First-principles data

amorphous Si0.8Nb0.2O2.1 on SiGe3 by r2SCAN with hybrid band edges (remark: a learned potential made the glass; this method failed its lab check) => electron barrier 2.147 eV, hole barrier 4.56 eV
LaTe (100)/MgSiN2 (010) by r2SCAN+rVV10 with HSE06 band edges (remark: this method failed a lab check: a barrier's change between two metals on one substrate) => electron barrier 2.18 eV, hole barrier 3.40 eV
Al (111)/1L InSe junction by r2SCAN+rVV10 with HSE06 band edges (remark: this method failed a lab check: a barrier's change between two contacts, against spectra) => electron barrier 0.203 eV, hole barrier 2.209 eV
NiAl (110)/ZnSnSb2 (110) by r2SCAN+rVV10 with HSE06 band edges (remark: this method failed a lab check: a barrier's change between two metals on one substrate) => electron barrier 0.23 eV, hole barrier 0.13 eV
TaPt3/Si (110) interface by r2SCAN with HSE06 band edges (remark: this method failed its lab check) => electron barrier 0.64 eV, hole barrier 0.48 eV
Si covered by a-La2Si2O7 by r2SCAN with hybrid band edges (remark: a learned potential made the glass; this method failed its lab check) => electron barrier 2.336 eV, hole barrier 3.301 eV
Ti2AlN (0001)/B4C (010) by r2SCAN+rVV10 with HSE06 band edges (remark: this method failed a lab check: a barrier's change between two metals on one substrate) => electron barrier 2.31 eV, hole barrier 1.48 eV
Pm-3m LaPd3(100) on P-421m BaSe3(100) by r2SCAN+rVV10 with HSE06 band edges (remark: this method failed a lab check: a barrier's change between two metals on one substrate) => electron barrier 1.51 eV, hole barrier 0.34 eV
Ti5Se4 (110)/InSe (0001) [P6_3/mmc] by r2SCAN+rVV10 with HSE06 band edges (remark: this method failed a lab check: a barrier's change between two metals on one substrate) => electron barrier -0.35 eV, hole barrier 1.48 eV
Rh(001) on MgTiO3(10−14) (ilmenite structure) by r2SCAN+rVV10 with HSE06 band edges => electron barrier 1.62 eV
HfSiS/1L α-In2Se3 (octahedral In down) junction by r2SCAN+rVV10 with HSE06 band edges (remark: this method failed a lab check: a barrier's change between two contacts, against spectra) => electron barrier -0.203 eV, hole barrier 1.741 eV
Cmcm ScGe(010) on F-43m AlAs(110) by r2SCAN+rVV10 with HSE06 band edges (remark: this method failed a lab check: a barrier's change between two metals on one substrate) => electron barrier 0.96 eV, hole barrier 1.02 eV